Simulation summary

tetragonal Al2AuBaGe [I4mm] by OFR2 => formation energy -0.61 eV atom⁻¹